Q: What does PET-OMAD-S+D3(BJ) (machine-learned potential) give for BiSb<sub>3</sub>Se<sub>6</sub> (space group Cm)?
A: The G<sub>Hill</sub> is 16.51 GPa, the Hill-averaged Young's modulus is 44.08 GPa and the Poisson's ratio (Voigt–Reuss–Hill average) is 0.335.

Q: What does vdW-DF2 give for YTeCl (space group P4/nmm)?
A: The G<sub>Hill</sub> is 25.45 GPa, the Hill-averaged Young's modulus is 66.40 GPa, the elastic tensor component C<sub>11</sub> is 81.26 GPa, the elastic tensor component C<sub>12</sub> is 48.95 GPa and the elastic tensor component C<sub>13</sub> is 36.04 GPa.

Task: estimate the PET-OMat-S (machine-learned potential) result for CuGa<sub>3</sub>As<sub>2</sub>Te<sub>2</sub> (space group P-4m2).
Answer: G<sub>Hill</sub> 29.78 GPa, Hill-averaged Young's modulus 75.15 GPa, elastic tensor component C<sub>11</sub> 93.39 GPa, elastic tensor component C<sub>12</sub> 25.75 GPa, elastic tensor component C<sub>13</sub> 38.87 GPa and elastic tensor component C<sub>33</sub> 79.07 GPa

Q: What does Stillinger-Weber (force field) give for CdHgZn<sub>3</sub>S<sub>5</sub> (space group R3m)?
A: The G<sub>Hill</sub> is 31.70 GPa, the Hill-averaged Young's modulus is 84.49 GPa, the elastic tensor component C<sub>11</sub> is 134.6 GPa, the elastic tensor component C<sub>12</sub> is 61.52 GPa, the elastic tensor component C<sub>13</sub> is 58.44 GPa and the elastic tensor component C<sub>33</sub> is 130.8 GPa.

Q: What does rigid-ion Morse (force field) give for Ti<sub>2</sub>GeO<sub>6</sub> (space group P-31m)?
A: The G<sub>Hill</sub> is 125.6 GPa, the Hill-averaged Young's modulus is 320.6 GPa, the elastic tensor component C<sub>11</sub> is 423.4 GPa, the elastic tensor component C<sub>12</sub> is 177.2 GPa, the elastic tensor component C<sub>13</sub> is 142.3 GPa and the elastic tensor component C<sub>33</sub> is 387.9 GPa.

Task: estimate the SevenNet-l3i5 (machine-learned potential) result for HfNb<sub>3</sub>CN<sub>3</sub> (space group Amm2).
Answer: G<sub>Hill</sub> 119.7 GPa, Hill-averaged Young's modulus 314.6 GPa, Poisson's ratio (Voigt–Reuss–Hill average) 0.314, polycrystalline longitudinal sound velocity 6.887 km s⁻¹, v<sub>t</sub> (polycrystal) 3.584 km s⁻¹ and Debye temperature from elastic constants 530.7 K

Task: estimate the MACE-MPA-0 (machine-learned potential) result for TaPd<sub>2</sub>In (space group P4/mmm).
Answer: G<sub>Hill</sub> 48.48 GPa, Hill-averaged Young's modulus 130.5 GPa, elastic tensor component C<sub>11</sub> 212.8 GPa, elastic tensor component C<sub>12</sub> 101.6 GPa, elastic tensor component C<sub>13</sub> 115.7 GPa and elastic tensor component C<sub>33</sub> 179.3 GPa

Task: estimate the PET-OMat-S (machine-learned potential) result for SrAl2TiO6 (space group R-3).
Answer: G<sub>Hill</sub> 59.15 GPa, Hill-averaged Young's modulus 151.4 GPa, elastic tensor component C<sub>11</sub> 280.8 GPa, elastic tensor component C<sub>12</sub> 82.76 GPa, elastic tensor component C<sub>13</sub> 37.86 GPa and elastic tensor component C<sub>33</sub> 187.5 GPa

Task: estimate the PET-OMAD-S (machine-learned potential) result for Hf<sub>2</sub>GaC (space group R3m).
Answer: G<sub>Hill</sub> 82.16 GPa, Hill-averaged Young's modulus 203.6 GPa, energy difference ΔE with respect to the P63/mmc phase 27.03 meV/atom, Poisson's ratio (Voigt–Reuss–Hill average) 0.239, polycrystalline longitudinal sound velocity 4.583 km s⁻¹ and v<sub>t</sub> (polycrystal) 2.685 km s⁻¹

Q: What does PET-OMAD-S (machine-learned potential) give for HfNb<sub>2</sub>Mo<sub>5</sub> (space group I4/mmm)?
A: The G<sub>Hill</sub> is 58.39 GPa, the Hill-averaged Young's modulus is 159.8 GPa, the elastic tensor component C<sub>11</sub> is 321.2 GPa, the elastic tensor component C<sub>12</sub> is 141.3 GPa, the elastic tensor component C<sub>13</sub> is 143.1 GPa and the elastic tensor component C<sub>33</sub> is 323.0 GPa.

Task: estimate the PET-MAD-S 1.6 (machine-learned potential) result for Mo2CuAl9 (space group P312).
Answer: G<sub>Hill</sub> 68.48 GPa, Hill-averaged Young's modulus 171.3 GPa, elastic tensor component C<sub>11</sub> 175.4 GPa, elastic tensor component C<sub>12</sub> 81.01 GPa, elastic tensor component C<sub>13</sub> 66.45 GPa and elastic tensor component C<sub>33</sub> 265.0 GPa

Q: What does MACE-MPA-0 (machine-learned potential) give for ordered Sn<sub>0.2</sub>Ge<sub>0.7</sub>Si<sub>0.1</sub> (space group Cm)?
A: The G<sub>Hill</sub> is 29.96 GPa, the Hill-averaged Young's modulus is 77.54 GPa, the Poisson's ratio (Voigt–Reuss–Hill average) is 0.294, the estimated Vickers hardness (empirical correlation) is 4.525 GPa, the polycrystalline longitudinal sound velocity is 4.476 km s⁻¹ and the v<sub>t</sub> (polycrystal) is 2.418 km s⁻¹.

Task: estimate the PET-OMat-S (machine-learned potential) result for Hf<sub>2</sub>CuNi<sub>3</sub>Al<sub>2</sub> (space group P-4m2).
Answer: G<sub>Hill</sub> 42.63 GPa, Hill-averaged Young's modulus 117.0 GPa, elastic tensor component C<sub>11</sub> 216.6 GPa, elastic tensor component C<sub>12</sub> 110.8 GPa, elastic tensor component C<sub>13</sub> 130.7 GPa and elastic tensor component C<sub>33</sub> 197.2 GPa

Task: estimate the PBEsol result for SrZrV<sub>2</sub>O<sub>8</sub> (space group P-3m1).
Answer: G<sub>Hill</sub> 25.60 GPa, Hill-averaged Young's modulus 68.90 GPa, elastic tensor component C<sub>11</sub> 132.1 GPa, elastic tensor component C<sub>12</sub> 69.82 GPa and elastic tensor component C<sub>13</sub> 41.89 GPa

Task: estimate the PET-OMat-S (machine-learned potential) result for Cd<sub>3</sub>Zn<sub>4</sub>S<sub>7</sub> (space group R3m).
Answer: G<sub>Hill</sub> 24.52 GPa, Hill-averaged Young's modulus 64.74 GPa, elastic tensor component C<sub>11</sub> 95.50 GPa, elastic tensor component C<sub>12</sub> 41.02 GPa, elastic tensor component C<sub>13</sub> 38.10 GPa and elastic tensor component C<sub>33</sub> 116.0 GPa

Q: What does Stillinger-Weber (force field) give for CdZn<sub>3</sub>Te<sub>3</sub>S (space group Amm2)?
A: The G<sub>Hill</sub> is 24.84 GPa, the Hill-averaged Young's modulus is 65.30 GPa, the highest Γ-point phonon frequency of the simulation cell is 408.7 cm-1, the ΔE<sub>mix</sub> vs. Amm2 CdZn<sub>3</sub>S<sub>4</sub> and Amm2 CdZn<sub>3</sub>Te<sub>4</sub> is 14.41 meV/atom, the Poisson's ratio (Voigt–Reuss–Hill average) is 0.315 and the polycrystalline longitudinal sound velocity is 4.094 km s⁻¹.

Task: estimate the LDA result for Cd<sub>6</sub>SeS<sub>5</sub> (space group P-62m).
Answer: G<sub>Hill</sub> 19.04 GPa, Hill-averaged Young's modulus 53.54 GPa, elastic tensor component C<sub>11</sub> 120.8 GPa, elastic tensor component C<sub>12</sub> 79.06 GPa and elastic tensor component C<sub>13</sub> 72.90 GPa

Q: What does PBEsol give for KMgCuS2 (space group P2/c)?
A: The G<sub>Hill</sub> is 11.33 GPa, the Hill-averaged Young's modulus is 29.46 GPa, the Poisson's ratio (Voigt–Reuss–Hill average) is 0.300, the polycrystalline longitudinal sound velocity is 3.791 km s⁻¹ and the v<sub>t</sub> (polycrystal) is 2.027 km s⁻¹.

Task: estimate the SevenNet-l3i5 (machine-learned potential) result for AgMn<sub>2</sub>TlTe<sub>4</sub> (space group I-42m).
Answer: G<sub>Hill</sub> 9.53 GPa, Hill-averaged Young's modulus 26.59 GPa, Poisson's ratio (Voigt–Reuss–Hill average) 0.395, polycrystalline longitudinal sound velocity 3.096 km s⁻¹, v<sub>t</sub> (polycrystal) 1.291 km s⁻¹ and Debye temperature from elastic constants 134.4 K

Q: What does PBEsol give for SbNO (space group I2<sub>1</sub>2<sub>1</sub>2<sub>1</sub>)?
A: The G<sub>Hill</sub> is 9.76 GPa, the Hill-averaged Young's modulus is 25.33 GPa, the Poisson's ratio (Voigt–Reuss–Hill average) is 0.297, the polycrystalline longitudinal sound velocity is 2.829 km s⁻¹ and the v<sub>t</sub> (polycrystal) is 1.521 km s⁻¹.

Q: What does PET-OMat-S (machine-learned potential) give for PtCo<sub>3</sub>Al<sub>4</sub> (space group P4/mmm)?
A: The G<sub>Hill</sub> is 88.41 GPa, the Hill-averaged Young's modulus is 227.5 GPa, the elastic tensor component C<sub>11</sub> is 301.0 GPa, the elastic tensor component C<sub>12</sub> is 84.94 GPa, the elastic tensor component C<sub>13</sub> is 149.4 GPa and the elastic tensor component C<sub>33</sub> is 228.3 GPa.

Task: estimate the MACE-MPA-0 (machine-learned potential) result for TaNbMoRh (space group F-43m).
Answer: G<sub>Hill</sub> 75.50 GPa, Hill-averaged Young's modulus 207.1 GPa, elastic tensor component C<sub>11</sub> 363.8 GPa, elastic tensor component C<sub>12</sub> 221.7 GPa, elastic tensor component C<sub>44</sub> 78.62 GPa and Poisson's ratio (Voigt–Reuss–Hill average) 0.372

Q: What does MACE-MPA-0 (machine-learned potential) give for Sr<sub>2</sub>MgIn<sub>3</sub> (space group Cm)?
A: The G<sub>Hill</sub> is 18.63 GPa, the Hill-averaged Young's modulus is 46.09 GPa, the Poisson's ratio (Voigt–Reuss–Hill average) is 0.237, the polycrystalline longitudinal sound velocity is 3.300 km s⁻¹, the v<sub>t</sub> (polycrystal) is 1.937 km s⁻¹ and the Debye temperature from elastic constants is 205.0 K.

Task: estimate the PET-OMAD-S (machine-learned potential) result for Sc<sub>3</sub>GaAl<sub>3</sub>Ge<sub>2</sub> (space group P-62m).
Answer: G<sub>Hill</sub> 41.20 GPa, Hill-averaged Young's modulus 106.5 GPa, elastic tensor component C<sub>11</sub> 135.1 GPa, elastic tensor component C<sub>12</sub> 80.29 GPa, elastic tensor component C<sub>13</sub> 44.33 GPa and elastic tensor component C<sub>33</sub> 162.7 GPa